DFT results

formula & space group & system & method & remark & result \\
\hline
Mg6Si2NF & Fm-3m & +1.6% biaxial strain in the (111) plane, other dimensions held & LDA & - & energy relative to the unstrained cell 4.144 meV/atom; mean in-plane stress, positive in tension 2.797 GPa \\
monoclinic H$_4$MnO$_2$Cl$_2$ & #12 & under uniaxial strain of -3% in the [001] direction & CHGNet 0.3.0 (machine-learned potential) & not the ground state; doubtful: it relaxed to a cell whose proportions differ from the given one's by over 8% & energy relative to the unstrained cell 0.631 meV/atom; uniaxial stress, positive in tension -0.440 GPa \\
monoclinic Ni$_4$TiZrHfAs$_3$P & #6 & biaxial ε$_∥$ = +2%, (001) plane & PBEsol & - & energy relative to the unstrained cell 9.064 meV/atom; mean in-plane stress, positive in tension 4.966 GPa \\
GaInO$_3$ II & - & +1.12% shear, axes [11$\bar{2}$0] and [0001] & r2SCAN & - & energy relative to the unstrained cell 0.448 meV/atom; shear stress 1.117 GPa \\
MoPd8 & I4/mmm & +1.5% biaxial strain in the (001) plane & HSE06 & - & energy relative to the unstrained cell 4.059 meV/atom; mean in-plane stress, positive in tension 2.610 GPa \\
In3GaSb4 & I-42m & +1% uniaxial strain along [110] & PBEsol & - & energy relative to the unstrained cell 0.579 meV/atom; uniaxial stress, positive in tension 0.570 GPa \\
cubic LaAgRb$_2$Cl$_6$ & #225 & under biaxial strain of +1.5% in the (110) plane, other dimensions fixed & PET-MAD-S 1.6 (machine-learned potential) & - & energy relative to the unstrained cell 1.840 meV/atom; mean in-plane stress, positive in tension 0.591 GPa \\
trigonal Pt$_7$Fe$_2$ & #162 & uniaxially strained by +1.5% along [0001], zero transverse strain & MACE-MPA-0 (machine-learned potential) & - & energy relative to the unstrained cell 3.841 meV/atom; uniaxial stress, positive in tension 5.315 GPa \\
rhombohedral Mn$_3$CrHf$_2$ & #166 & under biaxial strain of +2.4% in the (10$\bar{1}$0) plane, other dimensions fixed & PET-OMat-S (machine-learned potential) & - & energy relative to the unstrained cell 19.26 meV/atom; mean in-plane stress, positive in tension 8.666 GPa \\
orthorhombic NbKS$_3$ & #38 & under uniaxial strain of -2.4% in the [001] direction & r2SCAN & doubtful: it relaxed to a cell whose proportions differ from the given one's by over 8% & energy relative to the unstrained cell 0.889 meV/atom; uniaxial stress, positive in tension -0.337 GPa \\
tetragonal Ga$_5$Mn$_2$ & #127 & biaxial ε$_∥$ = -1.5%, (001) plane & PET-OMat-S (machine-learned potential) & - & energy relative to the unstrained cell 5.708 meV/atom; mean in-plane stress, positive in tension -4.295 GPa \\
alpha-B2O3 & P3121 & -3% uniaxial strain along [0001] & MACE-MPA-0 (machine-learned potential) & - & energy relative to the unstrained cell 0.716 meV/atom; uniaxial stress, positive in tension -0.777 GPa \\